Calculated properties

K3SbSe3 [P213] was studied in r2SCAN+rVV10, where its dE_g/dP equals -4.6 meV/GPa, its calculated bandgap volume deformation potential αV equals 0.08 eV, its calculated dE_g^dir/d ln V equals 0.28 eV and its bulk modulus of elasticity equals 16.8 GPa.
orthorhombic Sc2ZrNiAu2Al3 [Amm2] was studied in r²SCAN, where its spectral width of the hyperbolic regime equals 0.00 eV and its mean interband ε″ (800–2500 nm) equals 35.
Within r²SCAN, trigonal Ti3VIn2 [P-3m1] is found to have a CIELAB lightness L* of 77, a CIELAB red-green coordinate a* of 0.00, a CIE 1976 b* coordinate of 0.00 and a chroma in the CIE L*a*b* colour space of 0.00.
Within r²SCAN, orthorhombic Cu3MnSe2S2 [Cmm2] is found to have a largest sphere-integrated spin magnetic moment of 2.59 μ_B.
Within r²SCAN, monoclinic PbHfGeO5 [C2/c] is found to have an average Bader volume of Pb of 21.5 Å³, an average Bader volume of Hf of 9.9 Å³, an average Bader volume of Ge of 7.9 Å³ and an average Bader volume of O of 14.9 Å³.
Within HSE06, orthorhombic GaSiP3 [Pnma] is found to have a calculated smallest direct gap of 1.26 eV, a calculated fundamental gap including spin–orbit effects of 0.31 eV and a calculated lowest direct bandgap including spin-orbit interaction of 1.26 eV.
Within r²SCAN, triclinic CaCdP2O7 [P-1] is found to have a mean atomic volume of 12.2 Å³/atom.
Within r²SCAN, cubic YAu5 [F-43m] is found to have an elastic stiffness constant C11 of 165 GPa, an elastic stiffness constant C12 of 116 GPa and an elastic stiffness constant C44 of 29.7 GPa.
Within r²SCAN, triclinic CaAg4F6 [P1] is found to have an electric field gradient Vzz at Ca of 0.97 ×10²¹ V/m², a ηQ(Ca) of 0.47, an absolute value of eQV_zz/h at the calcium nucleus of 0.956 MHz and a position of the highest-frequency peak in the calcium NQR spectrum of 0.200 MHz.
Within r²SCAN, rhombohedral Sr2Ca2Au3 [R-3m] is found to have a 4d-projected local density of states at the Fermi level per eV per strontium atom of 1.00, a 3d-projected local density of states at the Fermi level per eV per calcium atom of 0.77 and a 5d-projected local density of states at the Fermi level per eV per gold atom of 0.046.
LaMnCuSi2 [I-4m2] was studied in r²SCAN, where its μ0M equals 0.51 T and its spin polarization P at the Fermi energy equals -32 %.
tetragonal Sc6InAl [P4/mmm] was studied in r²SCAN, where its dNN(Sc–Al) equals 3.14 Å, its first-neighbor distance r(Sc–Sc) equals 3.14 Å and its dNN(Sc–In) equals 3.17 Å.